Calculated properties

crystal & space group & theory & calculated band gap [eV] \\
\hline
C₁₆H₂₂O₈ & P1̄ & evGW@r2SCAN & 6.35 \\
Zr₃TiSe & Pm3̄m & AM05 & 0.00 \\